Simulation summary

Task: estimate the r2SCAN+rVV10 result for InSeS (P2$_{1}$/c).
Answer: electron density of states mass 1.0 m_e, effective density of conduction states at 300 K 2.7e+19 per cm³, distance to the next conduction band 0.45 eV, hole mass 1.1 m_e, hole density of states mass 2.4 m_e and effective density of valence states at 300 K 9.1e+19 per cm³

Task: estimate the DFT (r2SCAN) result for Sr$_{3}$ZnO$_{4}$ (Cmmm).
Answer: electron density of states mass 0.34 m_e, effective density of conduction states at 300 K 5e+18 per cm³, distance to the next conduction band 1.44 eV, hole mass 1.4 m_e, hole density of states mass 3.3 m_e and effective density of valence states at 300 K 1.5e+20 per cm³

Q: What does r2SCAN+rVV10 give for C$_{4}$H$_{7}$N$_{8}$NaO$_{3}$ (P$\bar{1}$)?
A: The electron density of states mass is 5.2 m_e, the effective density of conduction states at 300 K is 3e+20 per cm³, the distance to the next conduction band is 0.09 eV, the hole mass is 9.6 m_e, the hole density of states mass is 7.8 m_e and the effective density of valence states at 300 K is 5.5e+20 per cm³.

Q: What does r2SCAN+rVV10 give for Ca5Sn2Te2 (Cmce)?
A: The electron density of states mass is 7.0 m_e, the effective density of conduction states at 300 K is 4.6e+20 per cm³, the distance to the next conduction band is 0.00 eV, the hole mass is 2.5 m_e, the hole density of states mass is 4.5 m_e and the effective density of valence states at 300 K is 2.4e+20 per cm³.

Task: estimate the DFT (r2SCAN) result for Ca$_{10}$(AsO$_{4}$)$_{6}$(CO$_{3}$) (P1).
Answer: electron density of states mass 0.51 m_e, effective density of conduction states at 300 K 9.1e+18 per cm³, distance to the next conduction band 1.37 eV, hole density of states mass 18 m_e, effective density of valence states at 300 K 1.9e+21 per cm³ and distance to the next valence band 0.39 eV

Task: estimate the r2SCAN+rVV10 result for K$_{2}$GeAs$_{2}$ (Ibam).
Answer: electron density of states mass 2.0 m_e, effective density of conduction states at 300 K 7.2e+19 per cm³, distance to the next conduction band 0.21 eV, hole mass 1.2 m_e, hole density of states mass 1.7 m_e and effective density of valence states at 300 K 5.7e+19 per cm³

Task: estimate the r2SCAN+rVV10 result for ZnNb4Te8 (F-43m).
Answer: electron density of states mass 4.4 m_e, effective density of conduction states at 300 K 2.3e+20 per cm³, distance to the next conduction band of its spin 0.11 eV, distance to the conduction bottom of the other spin 0.01 eV, hole mass 0.60 m_e and hole density of states mass 1.0 m_e

Q: What does r2SCAN+U give for β-BaV$_{2}$(P$_{2}$O$_{7}$)$_{2}$?
A: The electron density of states mass is 13 m_e, the effective density of conduction states at 300 K is 1.2e+21 per cm³, the distance to the next conduction band of its spin is 0.00 eV, the distance to the conduction bottom of the other spin is 1.27 eV, the hole mass is 5.0 m_e and the hole density of states mass is 4.7 m_e.

Task: estimate the r2SCAN+rVV10 result for C$_{12}$H$_{8}$N$_{4}$S$_{4}$Zn (C2/c).
Answer: electron density of states mass 9.9 m_e, effective density of conduction states at 300 K 7.8e+20 per cm³, distance to the next conduction band 0.00 eV, hole mass 18 m_e, hole density of states mass 15 m_e and effective density of valence states at 300 K 1.4e+21 per cm³

Task: estimate the r2SCAN+rVV10 result for Ba2BePuS5 (Cmc21).
Answer: electron density of states mass 6.9 m_e, effective density of conduction states at 300 K 4.6e+20 per cm³, distance to the next conduction band of its spin 0.00 eV, distance to the conduction bottom of the other spin 1.35 eV, hole mass 2.5 m_e and hole density of states mass 2.2 m_e

Q: What does DFT (r2SCAN) give for BaAlH$_{5}$ (Pna2$_{1}$)?
A: The electron density of states mass is 2.9 m_e, the effective density of conduction states at 300 K is 1.2e+20 per cm³, the distance to the next conduction band is 0.00 eV, the hole mass is 0.78 m_e, the hole density of states mass is 1.3 m_e and the effective density of valence states at 300 K is 3.6e+19 per cm³.

Task: estimate the r2SCAN+rVV10 result for K2NaIrCl6 (I4/m).
Answer: electron density of states mass 1.1 m_e, effective density of conduction states at 300 K 2.9e+19 per cm³, distance to the next conduction band 0.57 eV, hole mass 3.9 m_e, hole density of states mass 9.0 m_e and effective density of valence states at 300 K 6.8e+20 per cm³

Task: estimate the DFT (r2SCAN) result for cubic zinc peroxide.
Answer: electron density of states mass 10 m_e, effective density of conduction states at 300 K 8.3e+20 per cm³, distance to the next conduction band 0.36 eV, hole mass 1.2 m_e, hole density of states mass 2.8 m_e and effective density of valence states at 300 K 1.2e+20 per cm³

Q: What does DFT (r2SCAN) give for IrBiAs (P2$_{1}$/c)?
A: The electron density of states mass is 1.4 m_e, the effective density of conduction states at 300 K is 4.3e+19 per cm³, the distance to the next conduction band is 0.00 eV, the hole mass is 0.32 m_e, the hole density of states mass is 0.99 m_e and the effective density of valence states at 300 K is 2.5e+19 per cm³.

Task: estimate the DFT (r2SCAN) result for RaFe$_{2}$OS$_{2}$ (Pmmn).
Answer: electron density of states mass 8.1 m_e, effective density of conduction states at 300 K 5.8e+20 per cm³, distance to the next conduction band of its spin 0.00 eV, hole mass 12 m_e, hole density of states mass 15 m_e and effective density of valence states at 300 K 1.4e+21 per cm³

Task: estimate the r2SCAN+U result for tetragonal strontium nickel tungstate.
Answer: electron density of states mass 4.7 m_e, effective density of conduction states at 300 K 2.6e+20 per cm³, distance to the next conduction band of its spin 0.08 eV, hole mass 2.7 m_e, hole density of states mass 6.1 m_e and effective density of valence states at 300 K 3.8e+20 per cm³

Task: estimate the r2SCAN+rVV10 result for TlNdTe2 (R-3m).
Answer: electron density of states mass 2.1 m_e, effective density of conduction states at 300 K 7.4e+19 per cm³, distance to the next conduction band 0.92 eV, hole mass 0.22 m_e, hole density of states mass 0.22 m_e and effective density of valence states at 300 K 2.5e+18 per cm³

Q: What does DFT (r2SCAN) give for Ca3PbH2 (Cmcm)?
A: The electron density of states mass is 0.39 m_e, the effective density of conduction states at 300 K is 6.2e+18 per cm³, the distance to the next conduction band is 0.63 eV, the hole mass is 0.47 m_e, the hole density of states mass is 0.83 m_e and the effective density of valence states at 300 K is 1.9e+19 per cm³.

Q: What does r2SCAN+rVV10 give for HgGeI$_{2}$ (R3m)?
A: The electron density of states mass is 0.33 m_e, the effective density of conduction states at 300 K is 4.7e+18 per cm³, the distance to the next conduction band is 0.37 eV, the hole mass is 0.84 m_e, the hole density of states mass is 1.5 m_e and the effective density of valence states at 300 K is 4.7e+19 per cm³.

Q: What does r2SCAN+rVV10 give for Ag$_{2}$InGaTe$_{4}$ (I$\bar{4}$)?
A: The electron density of states mass is 0.078 m_e, the effective density of conduction states at 300 K is 5.4e+17 per cm³, the distance to the next conduction band is 1.38 eV, the hole mass is 0.48 m_e, the hole density of states mass is 0.59 m_e and the effective density of valence states at 300 K is 1.1e+19 per cm³.

Q: What does r2SCAN+rVV10 give for C$_{10}$H$_{12}$N$_{4}$O$_{5}$S$_{2}$Zn (C2/c)?
A: The electron density of states mass is 7.3 m_e, the effective density of conduction states at 300 K is 5e+20 per cm³, the distance to the next conduction band is 0.00 eV, the hole mass is 12 m_e, the hole density of states mass is 13 m_e and the effective density of valence states at 300 K is 1.2e+21 per cm³.

Q: What does DFT (r2SCAN) give for Na$_{4}$SnSi$_{2}$Se$_{6}$ (C2)?
A: The electron density of states mass is 1.3 m_e, the effective density of conduction states at 300 K is 3.5e+19 per cm³, the distance to the next conduction band is 0.49 eV, the hole mass is 1.2 m_e, the hole density of states mass is 3.0 m_e and the effective density of valence states at 300 K is 1.3e+20 per cm³.

Task: estimate the r2SCAN+rVV10 result for Li$_{4}$InBr$_{5}$ (P3m1).
Answer: electron density of states mass 1.8 m_e, effective density of conduction states at 300 K 6.2e+19 per cm³, distance to the next conduction band 0.58 eV, hole mass 3.7 m_e, hole density of states mass 3.0 m_e and effective density of valence states at 300 K 1.3e+20 per cm³

Task: estimate the DFT (r2SCAN) result for BaTiSi2O7 (C2).
Answer: electron density of states mass 12 m_e, effective density of conduction states at 300 K 1.1e+21 per cm³, distance to the next conduction band 0.32 eV, hole mass 2.3 m_e, hole density of states mass 4.2 m_e and effective density of valence states at 300 K 2.1e+20 per cm³